* alpha-Si3N4 in P31c, trigonal, C substituting for N (site 2 of 4), 1 in 16: PBE+D3(BJ) calculated electronic gap between occupied and empty levels 0.000 eV
* γ-P3N5, O substituting for N (site 3 of 3), 1 in 20: PBEsol calculated maximum bandgap in the neighbourhood of the Fermi energy 2.260 eV, calculated electronic gap between occupied and empty levels 0.000 eV [expt.: P3N5 (amorphous): optical gap = 5.1 eV (film, approximate value)]